| compound | case | theory | remark | infrared intensity per cell of a single line as high as the gain peak [km/mol] |
|---|---|---|---|---|
| surface-hydroxylated α-Al2O3(0001) with bridge-bonded OH at an areal density of 15.3 nm⁻² | gain peak (mostly the antisymmetric C-H stretch of CH2 bonded to two C) in the infrared difference spectrum (after less before, reacting groups only, field normal to the surface, 20 cm-1 line width) of the step O-H* + Ru(EtCp)2 → O-Ru(EtCp)* + EtCpH, 1.4 nm² surface cell | r2SCAN+rVV10 | not checked against measurements; the product may have lower forms | 17 |
| Si(110)–H surface | gain peak (mostly the Si-H stretch of SiH bonded to Ge and two Si) in the infrared difference spectrum (after less before, reacting groups only, field normal to the surface, 20 cm-1 line width) of the step H* + H* → H2(g) (at two bonded surface atoms (Si-H and Ge-H)), 1.3 nm² surface cell | r2SCAN+rVV10 | not checked against measurements; the product may have lower forms | 9.6 |
| α-cristobalite SiO2(101) with 4.9 single silanols per nm² | gain peak (mostly the antisymmetric C-H stretch of CH3 bonded to Si) in the infrared difference spectrum (after less before, reacting groups only, field normal to the surface, 20 cm-1 line width) of the step O-H* + SiMe3(OMe) → O-SiMe2(OMe)* + CH4, 1.6 nm² cell | r2SCAN+rVV10 | not checked against measurements; the product may have lower forms | 9.1 |
| bare Ru(0001) | gain peak (mostly the umbrella of CH3 bonded to C) in the infrared difference spectrum (after less before, reacting groups only, field normal to the surface, 20 cm-1 line width) of the step ZnEt2 → ZnEt* + Et*, 1.0 nm² cell | r2SCAN+rVV10 | not checked against measurements; the product may have lower forms | 3.9 |
| pristine Ir(111) slab | gain peak (mostly the C-C stretch of CH bonded to two C and Ru) in the infrared difference spectrum (after less before, reacting groups only, field normal to the surface, 20 cm-1 line width) of the step RuCp2 → Ru(C5H5)* + C5H5*, 1.0 nm² surface cell | r2SCAN+rVV10 | not checked against measurements; the product may have lower forms | 5.1 |
| pristine Rh(111) slab | gain peak (mostly the symmetric C-H stretch of CH3 bonded to In) in the infrared difference spectrum (after less before, reacting groups only, field normal to the surface, 20 cm-1 line width) of the step InMe3 → InMe2* + Me*, 1.0 nm² surface cell | r2SCAN+rVV10 | not checked against measurements; the product may have lower forms | 8.8 |
| clean monoclinic HfO2(-111) surface | gain peak (mostly the symmetric C-H stretch of CH3 bonded to Si; the lower in wavenumber of 2 such) in the infrared difference spectrum (after less before, reacting groups only, field normal to the surface, 20 cm-1 line width) of the step SiMe3Cl → SiMe3* + Cl*, 1.3 nm² surface cell | r2SCAN+rVV10 | not checked against measurements; the product may have lower forms | 2.4 |